* amorphous InGaZnO4 of low density (5.24 g/cm³), Ga atom (bonded to 4 O; 3.21 Å from the defect) at an O vacancy holding two H (charge +2; as one H on metal and a hydroxyl; the missing O was bonded to 2 Ga and 2 Zn; nearest metals Ga at 1.8 Å, Ga at 1.9 Å, Zn at 2.6 Å, Zn at 3.4 Å and Zn at 3.6 Å): DFT-r2SCAN (remark: such values missed their lab check; a learned potential made the glass; includes a lasting rearrangement of the glass) ⁷¹Ga NMR quadrupolar coupling parameter C_Q 17.1 MHz, EFG asymmetry parameter η 0.22